## CuAu-ordered AlGaAs₂ (P-4m2, no. 115)
PET-OMAD-S (machine-learned potential) results
shear modulus (Hill average): 36.58 GPa
Young's modulus (Hill average): 92.46 GPa
Poisson's ratio (Hill average): 0.264
Vickers hardness (empirical estimate): 5.524 GPa
longitudinal speed of sound in a polycrystal: 5.042 km/s
transverse speed of sound in a polycrystal: 2.857 km/s

## tetragonal LiInO (P4/mmm, no. 123)
MACE-MPA-0 (machine-learned potential) results
shear modulus (Hill average): 31.23 GPa
Young's modulus (Hill average): 81.81 GPa
highest zone-centre vibration of the computed cell: 362.2 cm⁻¹

## cubic MgZr (Pm-3m, no. 221)
PET-OMAD-S (machine-learned potential) results
shear modulus (Hill average): 29.15 GPa
Young's modulus (Hill average): 76.72 GPa
Poisson's ratio (Hill average): 0.316

## trigonal ZnCdMgO₃ (P3m1, no. 156)
MACE-MPA-0+D3(BJ) (machine-learned potential) results
shear modulus (Hill average): 29.33 GPa
Young's modulus (Hill average): 80.85 GPa
elastic constant C11: 158.5 GPa
elastic constant C12: 80.50 GPa
elastic constant C13: 80.08 GPa
elastic constant C33: 206.5 GPa

## 2H-tungsten(IV) selenide (P6₃/mmc, no. 194)
optB88-vdW results
shear modulus (Hill average): 37.02 GPa
Young's modulus (Hill average): 89.94 GPa
elastic constant C11: 194.1 GPa
elastic constant C12: 46.07 GPa
elastic constant C13: 12.07 GPa
lab value: WSe2 (P63/mmc): Young's modulus 258.6 GPa (monolayer)

## cubic Al₄ZnMgO₈ (F-43m, no. 216)
PBE results
shear modulus (Hill average): 99.66 GPa
Young's modulus (Hill average): 253.6 GPa
elastic constant C11: 266.2 GPa
elastic constant C12: 145.2 GPa
elastic constant C44: 139.2 GPa

## HgMg3S3Se (P3m1), on the lattice of HgCd3S3Se
r²SCAN results
shear modulus (Hill average): 19.99 GPa
Young's modulus (Hill average): 51.16 GPa
elastic constant C11: 66.90 GPa
elastic constant C12: 27.80 GPa
elastic constant C13: 20.83 GPa

## trigonal ZnHgO₂ (P3m1, no. 156)
PBE results
shear modulus (Hill average): 20.33 GPa
Young's modulus (Hill average): 56.93 GPa
elastic constant C11: 111.4 GPa
elastic constant C12: 69.68 GPa
elastic constant C13: 82.12 GPa
elastic constant C33: 207.7 GPa

## tetragonal InLi₅N₂Te (P4/mmm, no. 123)
PET-OMat-S (machine-learned potential) results
shear modulus (Hill average): 25.67 GPa
Young's modulus (Hill average): 64.18 GPa
elastic constant C11: 59.42 GPa
elastic constant C12: 26.86 GPa
elastic constant C13: 23.03 GPa
elastic constant C33: 144.3 GPa

## PtCuAl4 (P4/mmm)
MACE-MPA-0 (machine-learned potential) results
shear modulus (Hill average): 40.63 GPa
Young's modulus (Hill average): 108.1 GPa
elastic constant C11: 183.9 GPa
elastic constant C12: 38.23 GPa
elastic constant C13: 79.75 GPa
elastic constant C33: 199.1 GPa

## rhombohedral Hg₂SeTe (R3m, no. 160)
LDA results
shear modulus (Hill average): 14.06 GPa
Young's modulus (Hill average): 38.62 GPa
elastic constant C11: 74.37 GPa
elastic constant C12: 40.69 GPa
elastic constant C13: 36.22 GPa
elastic constant C33: 80.83 GPa

## tetragonal RuNi (P4/mmm, no. 123)
MACE-MPA-0 (machine-learned potential) results
shear modulus (Hill average): 112.0 GPa
Young's modulus (Hill average): 292.9 GPa
elastic constant C11: 379.5 GPa
elastic constant C12: 189.4 GPa
elastic constant C13: 203.5 GPa
elastic constant C33: 333.3 GPa